First-principles data

## rhombohedral MgHfO₃ (magnesium hafnate) (R3c)
G0W0 with spin-orbit coupling results
computed energy gap: 7.64 eV

## Sm4Si2O7S3 (I41/amd)
DFT-HSE06 results
remark: 4f levels left out
computed energy gap: 3.61 eV